{"compound": "(11-20)-oriented MgZnSSe surface", "space_group": "P3m1, #156", "system": "12.1 Å film", "method": "PBE0@PBE", "E_vac − E_CBM [eV]": 3.08}
{"compound": "InGa3Al2N6", "space_group": "Cm, #8", "method": "GGA-PBE", "cell parameter a [Å]": 11.97, "length of lattice vector b [Å]": 3.239, "c lattice constant [Å]": 7.714, "conventional-cell β [°]": 105.1}